Simulation summary

(Sc, F) co-substituted perovskite BaZrO₃ (1 Sc on Zr sites and 1 F on O sites per 8 formula units), lowest arrangement found, stress-free, space group Pm by r²SCAN+rVV10 (remark: not checked against measurements; its symmetry isn't settled) => greatest distance of any O atom from its ideal site 0.15 Å, greatest distance of any F atom from its ideal site 0.09 Å
Pb-substituted perovskite SrTiO₃ (4 Pb on Sr sites per 8 formula units), one quasi-random cell, stress-free, space group P42mc by r²SCAN+rVV10 (remark: not checked against measurements) => greatest distance of any O atom from its ideal site 0.09 Å
rutile TiO2 with 2 Y for Ti and 1 Mo for Ti in 16 formula units, lowest arrangement found, stress-free, space group P1 by r²SCAN+rVV10 (remark: not checked against measurements; the rutile cell is partly reconstructed; the rutile cell can't hold a distortion that may lower it) => greatest distance of any O atom from its ideal site 0.41 Å
(110)-stacked superlattice of perovskite-structured BaTiO₃ and BaSnO₃, 3 and 1 cation planes in turn, stress-free, space group Pmm2 by r²SCAN+rVV10 (remark: not checked against measurements) => greatest distance of any O atom from its ideal site 0.07 Å
a (111) superlattice of perovskite BaTiO3 and BaZrO3, 3 and 1 cation planes in turn, stress-free, space group Cm by r²SCAN+rVV10 (remark: not checked against measurements; functionals give different space groups) => greatest distance of any O atom from its ideal site 0.09 Å
perovskite SrHfO₃ with 2 Nd substituting for Sr and 1 Sr vacancy per 8 formula units, lowest arrangement found, stress-free, space group Pm by r²SCAN+rVV10 (remark: not checked against measurements) => greatest distance of any O atom from its ideal site 0.55 Å